Calculated properties

Compound & Space group & System & Functional & Remark & Result \\
\hline
uncovered, distorted (100) face of TaN in its cubic phase & - & surface Ta atom (bonded to 5 N, and to O of the adsorbate; 0.6 Å below the adsorbate-free surface's top heavy atom) beside intact adsorbed EtOH, adsorption density 0.65 nm⁻² & r²SCAN on r²SCAN+rVV10 geometries & the thin slab distorts; the surface is metastable, as it has a lower form & Ta Bader charge (ground state) 1.85 e; final-state Bader charge of Ta, including the core-hole charge 1.35 e \\
an extra Ta atom in amorphous Ta36Si14N50 & - & relaxed from the largest voids, mean over sites & r²SCAN & a learned potential made the glass & Bader effective charge of Ta at its stable site, positive for electron loss 1.87 e; Bader volume of Ta at its equilibrium site 12.9 Å^3; magnetic moment on Ta at its relaxed site 0.0 μB; shortest interatomic distance from Ta after relaxation 2.01 angstrom \\
unpassivated silicon (100) in the p(2×2) tilted-dimer structure & - & Ta atom (bonded to 5 F, and to Si of the surface) of intact adsorbed TaF5, adsorption density 0.85 nm⁻² & r²SCAN on r²SCAN+rVV10 geometries & partly dissociated, with a bond stretched by over 18% & Ta Bader charge (ground state) 2.81 e \\
one Ta atom on free-standing monolayer h-BN with a four-atom hole (one N and its three neighbours) & - & where it lands & r²SCAN+rVV10 & - & Q$_{B}$(Ta) 2.20 e; Hirshfeld spin moment of Ta 0.99 μB; total spin moment of the cell 1 μB; nearest-neighbour Ta–N distance 1.97 angstrom; nearest-neighbour Ta–B distance 2.63 angstrom \\
Al & Fm$\bar{3}$m, no. 225 & decohesion at a (111) layer of tantalum atoms substituting for aluminum, 1 Ta per 4 primitive in-plane unit cells (planar density 3.63 × 10¹⁴ cm⁻²), electrically neutral cell, cleaved between layers initially 2.30 Å apart, Ta on the relaxed fracture surface & r²SCAN & - & net Bader charge of tantalum -0.92 e; shortest Ta-Al interatomic distance 2.719 angstrom; height h_Ta above the highest host surface atom -0.27 angstrom \\
(101) face of alpha-cristobalite SiO$_{2}$ carrying 4.9 hydroxyls per square nanometre as single silanols & - & Ta atom (in Cl3H3HfO4Ta; bonded to 4 O, and to O of the surface) of the adsorbed product of the step Ta-O-H* + HfCl4 → Ta-O-HfCl3* + HCl (earlier: TaCl5 binds at O-H and loses Cl as HCl, then H2O replaces the grafted group's Cl with OH, releasing HCl (four times)), adsorption density 0.61 nm⁻² & r²SCAN on r²SCAN+rVV10 geometries & the product may have lower forms & Ta Bader charge (ground state) 2.92 e; final-state Bader charge of Ta, including the core-hole charge 2.82 e; Bader electron gain ΔN of the adsorbate in response to core ionization (overestimates the transferred charge) 0.30 \\
Ru & Fm$\bar{3}$m, no. 225 & Ta_Ru at the ISF on the (111) plane & r²SCAN (VASP) & - & Q$_{Bader}$(Ta), site nearest the fault plane 1.4 e; minimum Ta–Ru separation for the site nearest the fault plane 2.659 angstrom; distance of the Ta atom from its nominal position when occupying the site nearest the fault plane 0.02 angstrom; tantalum Bader net charge away from the fault (bulk-like site) 1.4 e; d$_{min}$(Ta–Ru) far from the fault 2.713 angstrom; off-site shift Δr(Ta) at a site remote from the fault 0.00 angstrom \\
Cu & Fm$\bar{3}$m, no. 225 & Ta_Cu at the ISF on the (111) plane & r²SCAN & - & Q$_{Bader}$(Ta), site nearest the fault plane 1.19 e; nearest-neighbor distance of Ta on the site nearest the fault plane 2.582 angstrom; tantalum Bader net charge away from the fault (bulk-like site) 1.18 e; shortest bond length of Ta in the bulk-like region away from the fault 2.582 angstrom; ΔV$_{rel}$ at a site remote from the fault plane 8.0 Å^3 \\
WSi$_{2}$ & I4/mmm, no. 139 & tantalum on the tungsten site (Ta$_{W}$) & r²SCAN & - & net Bader charge of tantalum 0.80 e; magnetic moment on the Ta atom 0.0 μB; V$_{rel}$ 2.8 Å^3; shortest Ta-Si interatomic distance 2.61 angstrom; shortest Ta-W interatomic distance 3.23 angstrom \\
bare (110)-oriented molybdenum surface & - & Ta atom (in Cl4Ta; bonded to 4 Cl, and to 4 Mo of the surface) of the adsorbed product of the step TaCl5 → TaCl4* + Cl*, adsorption density 0.89 nm⁻² & r²SCAN on r²SCAN+rVV10 geometries & the product may have lower forms & Ta Bader charge (ground state) 1.36 e; final-state Bader charge of Ta, including the core-hole charge 0.87 e; Bader electron gain ΔN of the adsorbate in response to core ionization (overestimates the transferred charge) 1.33 \\
amorphous HfO$_{2}$ film with TaN(001) top and bottom electrodes & - & Ta atom (bonded to 6 N at 2.15 to 2.27 Å and 1 Ta at 2.85 Å; 4.3 Å into the electrode from the electrode's outer plane) in a stack & r²SCAN & one small model of the interface & Ta Bader charge (ground state) 1.88 e \\
rutile SnO$_{2}$ & P4$_{2}$/mnm, no. 136 & nitrogen-tantalum pair (N$_{O}$–Ta$_{Sn}$), charge 0, atom: Ta with 1 N at 1.89 Å and 5 O at 2.01 to 2.15 Å, part of the defect & r²SCAN & - & net Bader charge on Ta in the ground state 2.86 e \\
TiAl$_{3}$ & I4/mmm, no. 139 & tantalum diffusion by exchange with a vacancy, replacing aluminum, with an aluminum-site vacancy as its partner & r²SCAN & - & Bader charge on Ta in the most stable configuration -0.34 e; local magnetic moment on Ta in the most stable configuration 0.02 μB; relaxation volume in the lowest-energy state -1.0 Å^3; shortest Ta–Ti interatomic distance in the most stable configuration 2.77 angstrom; shortest Ta–Al interatomic distance in the most stable configuration 2.80 angstrom \\
Al3Sc & Pm-3m & Ta on Sc's site at the coherent twin boundary on (111), a mirror twin & r²SCAN (VASP) & - & Q$_{Bader}$(Ta), site nearest the fault plane -0.6 e; minimum Ta–Al separation for the site nearest the fault plane 2.846 angstrom; distance of the Ta atom from its nominal position when occupying the site nearest the fault plane 0.00 angstrom; tantalum Bader net charge away from the fault (bulk-like site) -0.7 e; d$_{min}$(Ta–Al) far from the fault 2.854 angstrom; off-site shift Δr(Ta) at a site remote from the fault 0.00 angstrom \\
one Ta atom on suspended single-layer 1T-PtSe$_{2}$ with a closest-spaced pair of V_Se, one per face & - & relaxed adsorption geometry & r²SCAN+rVV10 & - & Q$_{B}$(Ta) 1.82 e; Hirshfeld spin moment of Ta 0.03 μB; total spin moment of the cell 1 μB; nearest-neighbour Ta–Pt distance 2.39 angstrom; nearest-neighbour Ta–Se distance 2.47 angstrom \\
one Ta atom on free-standing monolayer 1H-MoS2 with two neighbouring S vacancies in the upper face & - & where it lands from below & r²SCAN+rVV10 & - & Q$_{B}$(Ta) 1.42 e; Hirshfeld spin moment of Ta 0.46 μB; total spin moment of the cell 1 μB; nearest-neighbour Ta–S distance 2.23 angstrom; nearest-neighbour Ta–Mo distance 2.43 angstrom \\
Re & P6$_{3}$/mmc, no. 194 & tantalum diffusion by exchange with a vacancy, replacing rhenium, with a rhenium-site vacancy as its partner & r²SCAN & - & Bader charge on Ta in the most stable configuration 1.19 e; local magnetic moment on Ta in the most stable configuration 0.0 μB; relaxation volume in the lowest-energy state -1.4 Å^3; shortest Ta–Re interatomic distance in the most stable configuration 2.72 angstrom \\
TaN(001)/a-Al$_{2}$O$_{3}$/TaN(001) MIM structure with 4.8 added oxygen atoms per nm² & - & Ta atom (bonded to 1 O at 1.81 Å and 4 N at 2.10 to 2.25 Å; 0.5 Å outside the electrode's outer plane) in a stack & r²SCAN & one small model of the interface; the stack has a lower, rebuilt form & Ta Bader charge (ground state) 2.49 e \\
amorphous InGaZnO4 with 6.9 OH per nm² & - & Ta atom (bonded to 5 Cl, and to O of the surface) of intact adsorbed TaCl5, coverage 0.86 per nm² & r²SCAN on r²SCAN+rVV10 geometries & one small patch, and a learned potential made the glass; the surface is metastable, as it has a lower form; at best metastable, as a reacted form is lower; a bond of the surface opens & Ta Bader charge (ground state) 2.60 e \\
TiSi2 & Fddd & Ta on Si's site & r²SCAN & - & net Bader charge of tantalum 0.39 e; magnetic moment on the Ta atom 0.0 μB; V$_{rel}$ 8.4 Å^3; shortest Ta-Ti interatomic distance 2.62 angstrom; shortest Ta-Si interatomic distance 2.64 angstrom \\
CoSi$_{2}$ & Fm$\bar{3}$m, no. 225 & tantalum in an interstitial position (Ta$_{i}$) & r²SCAN & - & net Bader charge of tantalum 1.10 e; magnetic moment on the Ta atom 0.0 μB; V$_{rel}$ 17.2 Å^3; shortest Ta-Si interatomic distance 2.52 angstrom; shortest Ta-Co interatomic distance 2.63 angstrom \\
additional tantalum atom in the amorphous Ru$_{50}$Ta$_{50}$ matrix & - & largest interstitial voids as initial sites, relaxed, arithmetic mean over sites & r²SCAN & a learned potential made the glass & Bader partial charge of tantalum at the transition state of the lowest-activation-energy hop 0.83 e; atoms-in-molecules (AIM) volume of Ta at the saddle of the easiest diffusion jump 15.0 Å^3; on-site magnetic moment of tantalum at the saddle point of the lowest-activation-energy hop 0.0 μB; d$_{min}$(Ta–X), X = any atom, at the lowest-energy-barrier saddle point 2.45 angstrom \\
an extra Ta atom in amorphous Ta50N32O18 & - & relaxed from the largest voids, mean over sites & r²SCAN & a learned potential made the glass & Bader effective charge of Ta at its stable site, positive for electron loss 1.88 e; Bader volume of Ta at its equilibrium site 13.5 Å^3; magnetic moment on Ta at its relaxed site 0.0 μB; shortest interatomic distance from Ta after relaxation 1.96 angstrom \\
4H-SiC & P63mc & interstitial Ta, 4H polytype, charge +1, atom: Ta with 6 C at 2.12 to 2.47 Å and 6 Si at 2.26 to 2.65 Å, part of the defect & r²SCAN & - & net Bader charge on Ta in the ground state 0.69 e \\
W$_{2}$N & I4$_{1}$/amd, no. 141 & diffusion of interstitial tantalum & r²SCAN & - & Bader charge on Ta in the most stable configuration 1.39 e; local magnetic moment on Ta in the most stable configuration 0.0 μB; relaxation volume in the lowest-energy state 29.0 Å^3; shortest Ta–N interatomic distance in the most stable configuration 2.13 angstrom \\
one Ta atom on suspended single-layer 1T-HfSe$_{2}$ with a closest-spaced pair of V_Se, one per face & - & relaxed adsorption geometry & r²SCAN+rVV10 & - & Q$_{B}$(Ta) 0.00 e; nearest-neighbour Ta–Se distance 2.53 angstrom; nearest-neighbour Ta–Hf distance 2.79 angstrom \\
bare (110)-oriented tantalum surface & - & surface Ta atom (bonded to 10 Ta, and to C of the adsorbate; 0.1 Å above the adsorbate-free surface's top heavy atom) beside reacted acetic acid (split into C2H3O (on Ta) and OH (on Ta)), adsorption density 0.81 nm⁻² & r²SCAN on r²SCAN+rVV10 geometries & other products may be lower & Ta Bader charge (ground state) 0.24 e; final-state Bader charge of Ta, including the core-hole charge -0.45 e \\
tantalum in place of an molybdenum atom in amorphous MoN & - & average over sites & r²SCAN & a learned potential made the glass & Q$_{B}$(Ta) 1.91 e; V$_{B}$(Ta) 11.6 Å^3; magnetic moment on Ta 0.0 μB; distance between Ta and the closest atom 2.02 angstrom \\
single Ta atom on free-standing monolayer 1H-WSe$_{2}$ with a single W vacancy & - & landing site when arriving from above & r²SCAN+rVV10 & - & Q$_{B}$(Ta) 1.64 e; nearest-neighbour Ta–Se distance 2.56 angstrom; nearest-neighbour Ta–W distance 3.29 angstrom \\
tantalum in place of an titanium atom in amorphous Ti$_{42}$C$_{17}$N$_{41}$ & - & average over sites & r²SCAN & a learned potential made the glass & Q$_{B}$(Ta) 2.18 e; V$_{B}$(Ta) 11.1 Å^3; magnetic moment on Ta 0.0 μB; distance between Ta and the closest atom 2.01 angstrom \\
an extra Ta atom in amorphous Ta4N5 & - & relaxed from the largest voids, mean over sites & r²SCAN & a learned potential made the glass & Bader effective charge of Ta at its stable site, positive for electron loss 2.00 e; Bader volume of Ta at its equilibrium site 11.8 Å^3; magnetic moment on Ta at its relaxed site 0.0 μB; shortest interatomic distance from Ta after relaxation 2.07 angstrom \\